Simulation summary

compound; space group; functional; remark; result
CsBaAs; Pnma; HSE06; -; "calculated lowest direct bandgap 1.82 eV; bandgap calculated with spin–orbit coupling (SOC) 1.82 eV"
ordered In0.5Ga0.5Sb; I-42d, #122; r2SCAN+rVV10; -; E_form -0.20 eV per atom
Ti2IrPdCu2Al2; P-4m2, #115; r²SCAN; -; "σ_abs/V for a small spherical nanoparticle in water at λ = 400–700 nm 14 μm²/μm³; σ_abs/V for a small spherical nanoparticle in water at λ = 700–1350 nm 4.1 μm²/μm³"
YPTe; Pnma, #62; r²SCAN; -; "Fermi-level DOS projected onto Y 4d orbitals (per eV per Y atom) 0.011; Fermi-level DOS projected onto P 3p orbitals (per eV per P atom) 0.034; Fermi-level DOS projected onto Te 5s orbitals (per eV per Te atom) 0.001; Fermi-level DOS projected onto Te 5p orbitals (per eV per Te atom) 0.020"
SrCaLa2In4; R-3m, #166; r²SCAN; metallic, and in good metals electrons carry most of the heat; "Pugh's ratio B/G 1.93; P-wave velocity V_P 3.53 km/s; transverse wave speed c_T 1.96 km/s; average speed of sound 2.18 km/s; Debye temperature 207 K; κ_ph,min 0.42 W/m-K"
ScMg2Zr; P4/mmm, #123; r²SCAN; -; "interband ε_2 at 0.5 eV 28; interband ε_2 at 0.75 eV 33; interband ε_2 at 1 eV 26; interband ε_2 at 1.25 eV 25; interband ε_2 at 1.5 eV 27; interband ε_2 at 2 eV 26"
Li4CdSn2S7; Cc; r²SCAN; -; "Cd 4d orbital occupancy per atom 10; mean energy of the filled cadmium 4d states measured from the valence band edge -7.24 eV; Sn 5s orbital occupancy per atom 1.2; mean energy of the filled tin 5s states measured from the valence band edge -7.76 eV; Sn 5p orbital occupancy per atom 2.0; S 3p orbital occupancy per atom 4.9"
Ni5O8; Imm2, #44; r2SCAN+U shifted to the HSE06 gap; -; "long-wavelength index of refraction 2.81; high-frequency dielectric constant 7.90; n(589 nm) 3.44; zero-frequency electronic birefringence Δn(0) 0.255; birefringence at a wavelength of 589 nm 0.812; E_onset (direct absorption, α = 1/μm) 1.92 eV"
CsBaCrCl6; P312; r2SCAN+U+rVV10; -; m_e* 16.00 m0
HoBi2O4I; P4/mmm, #123; r²SCAN; -; "O 2p orbital occupancy per atom 5.0; mean energy of the filled oxygen 2p states measured from the valence band edge -2.79 eV; I 5p orbital occupancy per atom 5.5; mean energy of the filled iodine 5p states measured from the valence band edge -1.53 eV"
Y3Rh2Al9; Immm, #71; r²SCAN; -; "hyperbolic spectral bandwidth Δ(ħω) 0.00 eV; mean imaginary part of the interband dielectric function from 800 to 2500 nm 33"
KEuS2; R-3m, #166; r2SCAN+rVV10; -; "intensity reflection coefficient at 450 nm 16 %; intensity reflection coefficient at 550 nm 11 %; intensity reflection coefficient at 633 nm 13 %; intensity reflection coefficient at 650 nm 13 %"
Tl3Pu2ZrTe6; C2/m, #12; r2SCAN+rVV10; -; E_form -0.96 eV per atom
ZrTa2Fe3; P4/mmm, #123; r²SCAN; -; "elastic stiffness C11 312 GPa; elastic stiffness C12 117 GPa; elastic stiffness C13 111 GPa; elastic stiffness C33 322 GPa; elastic stiffness C44 56.1 GPa; elastic stiffness C66 60.2 GPa"
La2PdAl; P4/mmm, #123; r²SCAN; -; calculated energy gap 0.00 eV
SrNiZn; P-6m2, #187; r²SCAN; -; "hyperbolic spectral bandwidth Δ(ħω) 0.00 eV; mean imaginary part of the interband dielectric function from 800 to 2500 nm 22"